First-principles data

monoclinic hafnium oxide (P2$_{1}$/c), S in an interstitial position, ground-state configuration along the migration path / DFT (r2SCAN) (remark: a rival form or path lies close; not checked against measurements) / algebraically smallest eigenvalue of P$_{ij}$, the elastic dipole tensor, in the +2 charge state with E$_{F}$ at the valence-band edge (positive if the crystal expands) 9.0 eV / middle principal elastic dipole moment at charge +2, Fermi level at VBM (sign convention: positive expands the crystal) 12.6 eV / maximum principal elastic dipole, charge +2, E$_{F}$ − E$_{VBM}$ = 0 (positive for expansion) 20.8 eV
β-silicon nitride, B atom occupying a Si lattice site, charge-state-specific ground-state geometry / DFT (r2SCAN) (remark: not checked against measurements) / algebraically smallest eigenvalue of P$_{ij}$, the elastic dipole tensor, in the -1 charge state with E$_{F}$ at the valence-band edge (positive if the crystal expands) -11.5 eV / middle principal elastic dipole moment at charge -1, Fermi level at VBM (sign convention: positive expands the crystal) -10.7 eV / maximum principal elastic dipole, charge -1, E$_{F}$ − E$_{VBM}$ = 0 (positive for expansion) -10.6 eV
zinc-blende SiGe, complex of a Ge vacancy and F in an interstitial position, ordered alloy, lowest-energy configuration for each charge state / DFT (r2SCAN) (remark: the spin is unsure; not checked against measurements) / algebraically smallest eigenvalue of P$_{ij}$, the elastic dipole tensor, in the -1 charge state with E$_{F}$ at the valence-band edge (positive if the crystal expands) -4.6 eV / middle principal elastic dipole moment at charge -1, Fermi level at VBM (sign convention: positive expands the crystal) -4.4 eV / maximum principal elastic dipole, charge -1, E$_{F}$ − E$_{VBM}$ = 0 (positive for expansion) 5.7 eV
alpha-quartz silica, Nb atom occupying a Si lattice site, charge-state-specific ground-state geometry / DFT (r2SCAN) (remark: not checked against measurements) / algebraically smallest eigenvalue of P$_{ij}$, the elastic dipole tensor, in the +1 charge state with E$_{F}$ at the valence-band edge (positive if the crystal expands) -0.2 eV / middle principal elastic dipole moment at charge +1, Fermi level at VBM (sign convention: positive expands the crystal) 3.7 eV / maximum principal elastic dipole, charge +1, E$_{F}$ − E$_{VBM}$ = 0 (positive for expansion) 5.7 eV
periclase (magnesium oxide), complex of a N atom occupying an O lattice site and an O vacancy, charge-state-specific ground-state geometry / hybrid DFT (HSE06) (remark: not checked against measurements) / algebraically smallest eigenvalue of P$_{ij}$, the elastic dipole tensor, in the +1 charge state with E$_{F}$ at the valence-band edge (positive if the crystal expands) 5.4 eV / middle principal elastic dipole moment at charge +1, Fermi level at VBM (sign convention: positive expands the crystal) 8.4 eV / maximum principal elastic dipole, charge +1, E$_{F}$ − E$_{VBM}$ = 0 (positive for expansion) 9.1 eV
monoclinic ZrO2 (P21/c), Mg on Zr's site next to interstitial H, in its lowest form at each charge / DD-r²SCAN (remark: not checked against measurements) / algebraically smallest eigenvalue of P$_{ij}$, the elastic dipole tensor, in the -1 charge state with E$_{F}$ at the valence-band edge (positive if the crystal expands) -3.5 eV / middle principal elastic dipole moment at charge -1, Fermi level at VBM (sign convention: positive expands the crystal) -0.6 eV / maximum principal elastic dipole, charge -1, E$_{F}$ − E$_{VBM}$ = 0 (positive for expansion) 5.0 eV
gallium antimonide-I, H in an interstitial position, charge-state-specific ground-state geometry / hybrid DFT (HSE06) (remark: not checked against measurements) / algebraically smallest eigenvalue of P$_{ij}$, the elastic dipole tensor, in the +1 charge state with E$_{F}$ at the valence-band edge (positive if the crystal expands) 4.5 eV / middle principal elastic dipole moment at charge +1, Fermi level at VBM (sign convention: positive expands the crystal) 4.5 eV / maximum principal elastic dipole, charge +1, E$_{F}$ − E$_{VBM}$ = 0 (positive for expansion) 7.2 eV
diamond cubic silicon, F in an interstitial position, charge-state-specific ground-state geometry / DFT (r2SCAN) / algebraically smallest eigenvalue of P$_{ij}$, the elastic dipole tensor, in the +1 charge state with E$_{F}$ at the valence-band edge (positive if the crystal expands) 4.0 eV / middle principal elastic dipole moment at charge +1, Fermi level at VBM (sign convention: positive expands the crystal) 4.0 eV / maximum principal elastic dipole, charge +1, E$_{F}$ − E$_{VBM}$ = 0 (positive for expansion) 16.6 eV